Calculated properties

| formula | case | theory | remark | E(2+/+) - E_VBM [eV] | E(+/0) - E_VBM [eV] | E(0/-) - E_VBM [eV] | E(+/-) - E_VBM [eV] |
|---|---|---|---|---|---|---|---|
| Al3NO3 glass | interstitial Ag atom, site average | r2SCAN | the same calculation in HSE06 failed its lab check in oxides; a learned potential made the glass | -0.03 | 3.05 | 2.79 | 2.92 |